Computed values

We ran PBE0-D3(BJ)/SMD//B3LYP-D4 on the aqueous cleavage of the Si-O bond of SiF3-OGe(OH)3 (a cluster model of SiGe's oxide) by water (helped by H3PO4) (1 M etchant, 3 more waters treated explicitly, associative channel) (remark: this method missed its lab check; the change with temperature is unreliable) and found that its log10 of the Eyring rate per bond in s⁻¹ (80 °C, 1 mol/L of etchant) is 4.7 and its log10 of the Eyring rate per bond in s⁻¹ (160 °C, 1 mol/L of etchant) is 3.9.
When polar orthorhombic (Pca21) HfO2 ((001) film at -1% biaxial strain, uniform polarization reversal with the polar and spacer layers swapping roles) is calculated with LDA (remark: the same calculation in r2SCAN+rVV10 missed its lab check; real films switch at far lower fields), the intrinsic coercive field from the path's steepest slope (forward) is 19.5 MV/cm and the intrinsic coercive field from the path's steepest slope (backward) is 19.6 MV/cm.